Computed values

Formula; Space group; System; Functional; Computed width of the largest electronic gap close to E_F [eV]; Computed highest occupied to lowest unoccupied eigenvalue gap [eV]
monoclinic ZnHgTe2; P2, No. 3; Ag(Hg) (site 1 of 2), substituted fraction x = 1/6; WC; 0.318; 0.000
Cd4Hg3ZnS8; Pm; In substituting for Hg (site 3 of 3), 16.7% In; r2SCAN+D3(BJ); 0.854; 0.000